At the r²SCAN level, platinum (Pm$\bar{3}$n) shows a magnetic moment of 0.00 Bohr magnetons per atom.
According to r2SCAN+rVV10, InLa$_{3}$Se$_{6}$ (Cmc2$_{1}$) has a magnetic moment of 0.00 Bohr magnetons per atom.
According to HSE06+D3, CaRbAs (P4/nmm) has a magnetic moment of 0.00 Bohr magnetons per atom.
At the r²SCAN level, HfThO$_{4}$ (I4$_{1}$/a) shows a magnetic moment of 0.00 Bohr magnetons per atom.
At the r2SCAN+U level, In2V2O7 (C2/m) (remark: the magnetic order is undecided) shows a magnetic moment of 0.18 Bohr magnetons per atom.
At the r2SCAN+rVV10 level, Pt$_{4}$YSm$_{3}$O$_{14}$ (R$\bar{3}$m) (remark: 4f moments left out) shows a magnetic moment of 0.00 Bohr magnetons per atom.
At the r2SCAN+rVV10 level, Bi$_{2}$Rh (P2$_{1}$/c) shows a magnetic moment of 0.00 Bohr magnetons per atom.
At the r²SCAN level, Ta$_{2}$Sc$_{4}$C$_{4}$O (P$\bar{3}$m1) shows a magnetic moment of 0.00 Bohr magnetons per atom.
According to r²SCAN, Be$_{3}$Ni (Pmma) has a magnetic moment of 0.00 Bohr magnetons per atom.
At the r²SCAN level, TlAu$_{6}$Cu$_{18}$Te (Cmcm) shows a magnetic moment of 0.00 Bohr magnetons per atom.
According to HSE, TiSi2O6 (Fdd2) has a magnetic moment of 0.00 Bohr magnetons per atom.
According to r²SCAN, Zr$_{3}$CeC$_{2}$N$_{2}$ (P2$_{1}$/m) has a magnetic moment of 0.00 Bohr magnetons per atom.
At the r2SCAN+U level, Mo$_{3}$Rb$_{7}$O$_{13}$ (P$\bar{1}$) (remark: the magnetic order is undecided) shows a magnetic moment of 0.04 Bohr magnetons per atom.
At the r²SCAN level, Ba2Nb2TeO10 (Pbca) shows a magnetic moment of 0.00 Bohr magnetons per atom.
According to r2SCAN+rVV10, NaBeAlTe3 (Cc) has a magnetic moment of 0.00 Bohr magnetons per atom.
According to r2SCAN+rVV10, Ta7Se2S (P4/nmm) has a magnetic moment of 0.00 Bohr magnetons per atom.
According to r2SCAN+rVV10, K2HgSnS4 (I-42m) has a magnetic moment of 0.00 Bohr magnetons per atom.
At the r²SCAN level, Al$_{2}$La$_{9}$SrN$_{8}$ (P4mm) (remark: the magnetic order is undecided) shows a magnetic moment of 0.05 Bohr magnetons per atom.
According to r²SCAN, NaLuSiO4 (Pnma) has a magnetic moment of 0.00 Bohr magnetons per atom.
According to r²SCAN, Y5Si3 (I4/mcm) has a magnetic moment of 0.09 Bohr magnetons per atom.
According to r2SCAN+rVV10, ScZr2N2 (R-3m) (remark: the magnetic order is undecided) has a magnetic moment of 0.09 Bohr magnetons per atom.
At the r2SCAN+rVV10 level, SnMg$_{2}$P$_{2}$Te (I$\bar{4}$m2) shows a magnetic moment of 0.00 Bohr magnetons per atom.
At the r²SCAN level, Zr$_{3}$Hf$_{6}$N (Cmc2$_{1}$) shows a magnetic moment of 0.00 Bohr magnetons per atom.
According to r2SCAN+rVV10, Cd$_{8}$Sb$_{2}$Te$_{5}$ (C2/c) has a magnetic moment of 0.00 Bohr magnetons per atom.